Calculated properties

Q: What does r²SCAN+rVV10 give for β-Na₃PS₄ (spin polarisation off)?
A: The formation energy is -1.05 eV per atom.

Q: What does DFT (r2SCAN) give for TaV (Cmmm) (spin polarisation off)?
A: The volume is 15.8 Å³ per atom.

Task: estimate the DFT (r2SCAN) result for a neutral Vac_Cu center in CuS₂Sm (P2₁/c) (at the Cu-rich extreme).
Answer: formation energy 0.48 eV

Task: estimate the r²SCAN+rVV10 result for the (22-1) surface plane of Ba₈IrO₂ (C2/m).
Answer: surface energy 0.40 J/m²